Formula	Symmetry	Case	Theory	Remark	Result
platinum dialuminide	Fm-3m, no. 225	fluorite phase, (111)[11-2] shear deformation with the remaining strain components free to relax	r2SCAN meta-GGA	-	E_strain at shear strain γ = 1.4% 0.4 meV/atom; E_strain at shear strain γ = 3.5% 2.7 meV/atom; E_strain at shear strain γ = 7% 11.4 meV/atom; E_strain at shear strain γ = 10.5% 26.9 meV/atom; E_strain at shear strain γ = 14% 48.7 meV/atom
AlN	F-43m	in shear on (111) along [-1-12], other stresses relaxed	r2SCAN meta-GGA	-	E_strain at shear strain γ = 1.4% 0.6 meV/atom; E_strain at shear strain γ = 3.5% 3.9 meV/atom; E_strain at shear strain γ = 7% 16.5 meV/atom; E_strain at shear strain γ = 10.5% 39.0 meV/atom; E_strain at shear strain γ = 14% 72.2 meV/atom; E_strain at shear strain γ = 17.5% 116.9 meV/atom
tungsten	Im-3m, no. 229	periodically ordered alloy containing 1 As_W per 16 W lattice sites, W15As cell in Pm-3m, no net charge, uniaxial-stress tension in [100], other stress components zero	r2SCAN meta-GGA	-	deformation energy ΔE at 1% strain in tension 1.7 meV/atom; deformation energy ΔE at 2.5% strain in tension 10.3 meV/atom; deformation energy ΔE at 5% strain in tension 38.2 meV/atom; deformation energy ΔE at 7.5% strain in tension 79.0 meV/atom; deformation energy ΔE at 10% strain in tension 129.1 meV/atom; deformation energy ΔE at 12.5% strain in tension 184.5 meV/atom
titanium aluminide	P4/mmm, no. 123	L1_0, shear on (111) along [1-10] with the remaining stress components relaxed to zero	r2SCAN meta-GGA	run without spin, though a magnetic state lies lower at the highest stress	E_strain at shear strain γ = 1.4% 0.6 meV/atom; E_strain at shear strain γ = 3.5% 3.7 meV/atom; E_strain at shear strain γ = 7% 13.9 meV/atom; E_strain at shear strain γ = 10.5% 30.4 meV/atom; E_strain at shear strain γ = 14% 52.8 meV/atom; E_strain at shear strain γ = 17.5% 79.9 meV/atom
cobalt aluminide	Pm-3m, no. 221	pure shear stress on the (110) plane in the [1-11] direction	r2SCAN meta-GGA	run without spin, though a magnetic state lies lower at the highest stress	E_strain at shear strain γ = 21% 140.1 meV/atom; E_strain at shear strain γ = 24.5% 178.2 meV/atom; E_strain at shear strain γ = 28% 216.4 meV/atom; E_strain at shear strain γ = 31.5% 254.1 meV/atom